First-principles data

compound; symmetry; case; theory; remark; result
trigonal MgPdTeO₆; P3̄1c; CB electrons; r²SCAN + spin-orbit coupling; -; "Seebeck coefficient (1e+18 cm⁻³ doping, 600 K) -819 uV/K; Seebeck coefficient (1e+19 cm⁻³ doping, 600 K) -620 uV/K; Seebeck coefficient (1e+20 cm⁻³ doping, 600 K) -422 uV/K; Seebeck coefficient (1e+21 cm⁻³ doping, 600 K) -227 uV/K"
hexagonal ordered W₀.₅Mo₀.₅Se₂; P6̄m2; -; r²SCAN + spin-orbit coupling; The undoped crystal's own electrons and holes change the coefficient by 10 μV/K or more up to 10¹⁸ per cm³ at 900 K, and the second set's often at heavier doping and lower temperature too. Those values hang on the gap, and on giving electrons and holes the same relaxation time. r2SCAN usually makes a gap too narrow. HSE06 gives these bands a gap of 1.30 eV; "ni(600 K) 9.2e+15 per cm³; ni(900 K) 4.7e+17 per cm³"
rhombohedral ThHTeI; R3m; at 600 K; r²SCAN+rVV10; -; "κ_lat 3.1 W/(m K); isotopically pure κph 3.1 W/(m K); polycrystalline lattice thermal conductivity (100 nm grain size) 2.1 W/(m K); lattice component of thermal diffusivity 2.3 mm²/s; constant-volume heat capacity 1.34 MJ/(m³ K); heat-capacity-weighted anharmonic phonon linewidth as a percentage of frequency 5.8"
Ho(TeO3)Cl; Pnma; -; r²SCAN; -; specific heat at constant volume at 298 K 0.326 J g⁻¹ K⁻¹